Crystal, Symmetry, Method, ΔHf [eV per atom]
monoclinic K2ZnCoO4, "Pc, no. 7", DFT-r2SCAN, -1.5
monoclinic La4YON4, "C2/m, no. 12", r2SCAN+rVV10, -2.0
orthorhombic lithium tetrasilicate, "Pmc21, no. 26", r2SCAN+rVV10, -2.9
Be2Si2As3P, C2, r2SCAN+rVV10, -0.3
tetragonal YAu4In5Sn2, "P-42m, no. 111", DFT-PBEsol, -0.3
hexagonal Ta2V3Si, "P63/mmc, no. 194", DFT-r2SCAN, -0.4
monoclinic CuHgInTe3, "Cm, no. 8", r2SCAN+rVV10, -0.3
triclinic Sr6Ti4IrNbV12O48, "P-1, no. 2", DFT-r2SCAN, -2.9
rhombohedral Mg3SiTe, "R-3m, no. 166", r2SCAN+rVV10, -0.5
Sb(N3)3, R-3, r2SCAN+rVV10, 0.6
orthorhombic Pr6Dy9H4O15F11, "Amm2, no. 38", DFT-r2SCAN, -3.5
tetragonal Li5CuS3, "I-4m2, no. 119", DFT-HSE06, -1.3